{"formula": "cubic MgLa3O", "sg": "Pm-3m, cubic", "xc": "r2SCAN+rVV10", "α_V/3 at 300 K (r2SCAN, full QHA) [ppm/K]": 11.1, "degree of cancellation of the positive thermal expansivity contribution by negative-γ phonon modes at T = 300 K (r2SCAN with dispersion correction) [%]": 0.00}
{"formula": "La3GaO6", "sg": "Cmc21", "xc": "r2SCAN", "α_V/3 at 300 K (r2SCAN, full QHA) [ppm/K]": 9.7, "percentage of the positive CTE contribution offset by negative-Grüneisen modes at 300 K (r2SCAN) [%]": 0.00}
{"formula": "triclinic Li2Cs2GeO4", "sg": "P-1, triclinic", "xc": "r2SCAN", "α_V/3 at 300 K (r2SCAN, full QHA) [ppm/K]": 21.3, "percentage of the positive CTE contribution offset by negative-Grüneisen modes at 300 K (r2SCAN) [%]": 1, "minimum principal CTE α_min at 300 K (r2SCAN) [ppm/K]": 1.1, "largest principal value of the r²SCAN thermal expansion tensor at 300 K [ppm/K]": 36.9}
{"formula": "BeTe", "sg": "F-43m", "measured": "linear thermal expansion coefficient 7.66 10⁻⁶/K (zinc blende, 300 K)", "xc": "r2SCAN+rVV10", "α_V/3 at 300 K (r2SCAN, full QHA) [ppm/K]": 8.2, "percentage of the positive CTE contribution offset by negative-Grüneisen modes at 300 K (r2SCAN) [%]": 0.00, "isentropic pressure derivative of temperature (∂T/∂p)_S at 300 K (vdW-corrected r2SCAN) [K/GPa]": 4.72}
{"formula": "orthorhombic CuSrNa", "sg": "Cmcm, orthorhombic", "xc": "r2SCAN", "α_V/3 at 300 K (r2SCAN, full QHA) [ppm/K]": 36.5, "minimum principal CTE α_min at 300 K (r2SCAN) [ppm/K]": 12.5, "largest principal value of the r²SCAN thermal expansion tensor at 300 K [ppm/K]": 61.9}
{"formula": "rhombohedral ordered Hg0.5Zn0.5Se0.5S0.5", "sg": "R3m, rhombohedral", "xc": "r2SCAN", "α_V/3 at 300 K (r2SCAN, full QHA) [ppm/K]": 6.3, "percentage of the positive CTE contribution offset by negative-Grüneisen modes at 300 K (r2SCAN) [%]": 32}
{"formula": "monoclinic Nb3Te4S2", "sg": "C2/m, monoclinic", "xc": "r2SCAN+rVV10", "α_V/3 at 300 K (r2SCAN, full QHA) [ppm/K]": 20.6, "percentage of the positive CTE contribution offset by negative-Grüneisen modes at 300 K (r2SCAN) [%]": 0.00, "product of the modulus of elasticity E and the squared mean coefficient of linear thermal expansion at 300 K from r2SCAN with van der Waals corrections [J/(m³ K²)]": 17.3}
{"formula": "orthorhombic NiYSi3", "sg": "Cmmm, orthorhombic", "xc": "r2SCAN", "α_V/3 at 300 K (r2SCAN, full QHA) [ppm/K]": 9.7, "percentage of the positive CTE contribution offset by negative-Grüneisen modes at 300 K (r2SCAN) [%]": 0.00}
{"formula": "Cu2Al3", "sg": "P-3m1", "xc": "r2SCAN", "α_V/3 at 300 K (r2SCAN, full QHA) [ppm/K]": 15.1, "percentage of the positive CTE contribution offset by negative-Grüneisen modes at 300 K (r2SCAN) [%]": 0.00}
{"formula": "hexagonal ScPa", "sg": "P-6m2, hexagonal", "xc": "r2SCAN+rVV10", "α_V/3 at 300 K (r2SCAN, full QHA) [ppm/K]": 9.1, "percentage of the positive CTE contribution offset by negative-Grüneisen modes at 300 K (r2SCAN) [%]": 0.00, "product of the modulus of elasticity E and the squared mean coefficient of linear thermal expansion at 300 K from r2SCAN with van der Waals corrections [J/(m³ K²)]": 8.5}
{"formula": "CaFe2O4-type La2BaO4", "xc": "r2SCAN", "α_V/3 at 300 K (r2SCAN, full QHA) [ppm/K]": 12.9, "percentage of the positive CTE contribution offset by negative-Grüneisen modes at 300 K (r2SCAN) [%]": 0.00}
{"formula": "tetragonal Zn3Rh4Ge", "sg": "P4/mmm, tetragonal", "xc": "r2SCAN", "α_V/3 at 300 K (r2SCAN, full QHA) [ppm/K]": 11.7, "percentage of the positive CTE contribution offset by negative-Grüneisen modes at 300 K (r2SCAN) [%]": 0.00}
{"formula": "monoclinic Zn2MgTe3", "sg": "Cc, monoclinic", "xc": "r2SCAN+rVV10", "α_V/3 at 300 K (r2SCAN, full QHA) [ppm/K]": 7.2, "percentage of the positive CTE contribution offset by negative-Grüneisen modes at 300 K (r2SCAN) [%]": 28, "isentropic pressure derivative of temperature (∂T/∂p)_S at 300 K (vdW-corrected r2SCAN) [K/GPa]": 4.73}
{"formula": "CuInSnSe4", "sg": "I-4", "xc": "r2SCAN", "α_V/3 at 300 K (r2SCAN, full QHA) [ppm/K]": 11.0, "percentage of the positive CTE contribution offset by negative-Grüneisen modes at 300 K (r2SCAN) [%]": 2}
{"formula": "tetragonal ordered AlSb0.5P0.5", "sg": "I-42d, tetragonal", "xc": "r2SCAN", "α_V/3 at 300 K (r2SCAN, full QHA) [ppm/K]": 4.4, "percentage of the positive CTE contribution offset by negative-Grüneisen modes at 300 K (r2SCAN) [%]": 17}
{"formula": "ZnScGaO4", "sg": "P4122", "xc": "r2SCAN", "α_V/3 at 300 K (r2SCAN, full QHA) [ppm/K]": 7.1, "percentage of the positive CTE contribution offset by negative-Grüneisen modes at 300 K (r2SCAN) [%]": 2}
{"formula": "cubic Pd2ScCa", "sg": "Fm-3m, cubic", "xc": "r2SCAN", "α_V/3 at 300 K (r2SCAN, full QHA) [ppm/K]": 19.8, "percentage of the positive CTE contribution offset by negative-Grüneisen modes at 300 K (r2SCAN) [%]": 0.00}
{"formula": "InAl2As3", "sg": "Cc", "xc": "r2SCAN+rVV10", "α_V/3 at 300 K (r2SCAN, full QHA) [ppm/K]": 4.6, "percentage of the positive CTE contribution offset by negative-Grüneisen modes at 300 K (r2SCAN) [%]": 24, "largest principal value of the r²SCAN thermal expansion tensor at 300 K [ppm/K]": 4.8, "minimum principal CTE α_min at 300 K (r2SCAN) [ppm/K]": 4.3, "coefficient of linear thermal expansion α along the lowest-expansion axis (300 K, vdW-corrected r²SCAN) [ppm/K]": 4.3}
{"formula": "tetragonal B2AsP", "sg": "P-4m2, tetragonal", "xc": "r2SCAN", "α_V/3 at 300 K (r2SCAN, full QHA) [ppm/K]": 3.7, "percentage of the positive CTE contribution offset by negative-Grüneisen modes at 300 K (r2SCAN) [%]": 0.00}
{"formula": "CdGeP2 chalcopyrite", "measured": "linear thermal expansion coefficient 3.2 10⁻⁶/K (300 K)", "xc": "r2SCAN", "α_V/3 at 300 K (r2SCAN, full QHA) [ppm/K]": 6.1, "percentage of the positive CTE contribution offset by negative-Grüneisen modes at 300 K (r2SCAN) [%]": 4}
{"formula": "barium tetragermanate-type BaSi4O9", "sg": "P321, trigonal", "xc": "r2SCAN", "α_V/3 at 300 K (r2SCAN, full QHA) [ppm/K]": 4.7, "percentage of the positive CTE contribution offset by negative-Grüneisen modes at 300 K (r2SCAN) [%]": 1}
{"formula": "Y3Ni4Ga4", "sg": "Immm", "xc": "r2SCAN", "α_V/3 at 300 K (r2SCAN, full QHA) [ppm/K]": 14.6, "percentage of the positive CTE contribution offset by negative-Grüneisen modes at 300 K (r2SCAN) [%]": 1}
{"formula": "monoclinic Ca3TeO6", "sg": "P21/c, monoclinic", "xc": "r2SCAN", "α_V/3 at 300 K (r2SCAN, full QHA) [ppm/K]": 9.8, "percentage of the positive CTE contribution offset by negative-Grüneisen modes at 300 K (r2SCAN) [%]": 0.00}
{"formula": "tetragonal SnHgCu2Te4", "sg": "I-42m, tetragonal", "xc": "r2SCAN", "α_V/3 at 300 K (r2SCAN, full QHA) [ppm/K]": 11.4, "percentage of the positive CTE contribution offset by negative-Grüneisen modes at 300 K (r2SCAN) [%]": 11, "adiabatic temperature rise per unit pressure at 300 K from r2SCAN [K/GPa]": 7.18}
{"formula": "Fe5Pd7", "sg": "P4/mmm", "xc": "r2SCAN", "α_V/3 at 300 K (r2SCAN, full QHA) [ppm/K]": 15.1, "percentage of the positive CTE contribution offset by negative-Grüneisen modes at 300 K (r2SCAN) [%]": 0.00}
{"formula": "zinc-blende MgTe", "xc": "r2SCAN+rVV10", "α_V/3 at 300 K (r2SCAN, full QHA) [ppm/K]": 5.4, "percentage of the positive CTE contribution offset by negative-Grüneisen modes at 300 K (r2SCAN) [%]": 43}
{"formula": "trigonal AlSiTe3", "sg": "P-31m, trigonal", "xc": "r2SCAN+rVV10", "α_V/3 at 300 K (r2SCAN, full QHA) [ppm/K]": 11.9, "percentage of the positive CTE contribution offset by negative-Grüneisen modes at 300 K (r2SCAN) [%]": 0.00}
{"formula": "rhombohedral ErSiO", "sg": "R-3m, rhombohedral", "xc": "r2SCAN", "α_V/3 at 300 K (r2SCAN, full QHA) [ppm/K]": 7.6, "percentage of the positive CTE contribution offset by negative-Grüneisen modes at 300 K (r2SCAN) [%]": 0.00, "minimum principal CTE α_min at 300 K (r2SCAN) [ppm/K]": 6.0, "largest principal value of the r²SCAN thermal expansion tensor at 300 K [ppm/K]": 10.3}
{"formula": "monoclinic Pb3Ga2La2", "sg": "C2/m, monoclinic", "xc": "r2SCAN", "α_V/3 at 300 K (r2SCAN, full QHA) [ppm/K]": 17.6, "percentage of the positive CTE contribution offset by negative-Grüneisen modes at 300 K (r2SCAN) [%]": 0.00}
{"formula": "trigonal Zn2CaN2", "sg": "P-3m1, trigonal", "xc": "r2SCAN", "α_V/3 at 300 K (r2SCAN, full QHA) [ppm/K]": 12.3, "percentage of the positive CTE contribution offset by negative-Grüneisen modes at 300 K (r2SCAN) [%]": 0.00, "minimum principal CTE α_min at 300 K (r2SCAN) [ppm/K]": 8.9, "largest principal value of the r²SCAN thermal expansion tensor at 300 K [ppm/K]": 17.2}
{"formula": "δ′-Ti2N", "sg": "I41/amd", "xc": "r2SCAN", "α_V/3 at 300 K (r2SCAN, full QHA) [ppm/K]": 5.1, "percentage of the positive CTE contribution offset by negative-Grüneisen modes at 300 K (r2SCAN) [%]": 1}
{"formula": "sulvanite NbCu3Te4", "xc": "r2SCAN+rVV10", "α_V/3 at 300 K (r2SCAN, full QHA) [ppm/K]": 13.0, "percentage of the positive CTE contribution offset by negative-Grüneisen modes at 300 K (r2SCAN) [%]": 1, "isentropic pressure derivative of temperature (∂T/∂p)_S at 300 K (vdW-corrected r2SCAN) [K/GPa]": 7.21}